With LAK on r2SCAN geometries, we obtain for a Zn atom (bonded to 5 O at 1.99 to 2.29 Å) in low-density amorphous structure of InGaZnO4 at 5.24 grams per cubic centimetre (defect-free, melt-quenched sample 5) (remark: such values missed their lab check; a learned potential made the glass) a nuclear quadrupole coupling constant C_Q of ⁶⁷Zn of 18.2 MHz.